* WTa3 (Fm-3m), in the unit cell of V3W: r²SCAN room-temperature resistivity 4 μΩ cm
* Pt (Fm-3m), +3% uniaxial strain along [001]: r²SCAN room-temperature resistivity 11 μΩ cm; vs experimental value: unstrained Pt (Fm-3m): resistivity 10 μΩ cm (bulk)
* AgAu (I41/amd): GGA-PBEsol room-temperature resistivity 3 μΩ cm
* ZnAgBa4 (P4/mmm): GGA-PBEsol room-temperature resistivity 65 μΩ cm
* MgLaNi2Si2 (P-3m1): GGA-PBEsol room-temperature resistivity 40 μΩ cm
* CuO (P42/mmc), +1.2% [001] uniaxial strain: GGA-PBEsol room-temperature resistivity 32 μΩ cm
* Ir (R-3m): r²SCAN room-temperature resistivity 9 μΩ cm; vs experimental value: Ir (fcc, Fm-3m): resistivity 4.9 μΩ cm (298 K)
* Al3AuRu2 (Cmmm): GGA-PBEsol room-temperature resistivity 6 μΩ cm
* HfAl2Si (Cmcm): r²SCAN room-temperature resistivity 18 μΩ cm
* LaAl2C2 (P-3m1): GGA-PBEsol room-temperature resistivity 18 μΩ cm
* Zn2Au2Sr (I4/mmm): r²SCAN room-temperature resistivity 15 μΩ cm
* ZnTiZr (P4/nmm): r²SCAN room-temperature resistivity 76 μΩ cm